{"compound": "α-cristobalite SiO2(101) with 4.9 single silanols per nm²", "system": "band of the bend of OH bonded to Si (mixed with the motion of the slab's own bonds; the higher in wavenumber of 2 such; one mode per cell) at the reacting site before the step O-H* + Si(nPr)Cl3 → O-Si(nPr)Cl2* + HCl, 1.6 nm² cell", "method": "r2SCAN+rVV10", "relative contribution of the named vibration to the band [%]": 71}
{"compound": "H-terminated Si(001)-(2×1)", "system": "band of the twist of GeH2 bonded to two Si (mixed with the wag of GeH2 bonded to two Si; 2 modes per cell) at the reacting site before the step H* + H* → H2(g) (with one atom from each of two neighbouring top atoms that aren't dimerised (GeH-H and GeH-H); each site atom also has an outer H), A_cell = 2.4 nm²", "method": "r2SCAN+rVV10", "relative contribution of the named vibration to the band [%]": 74}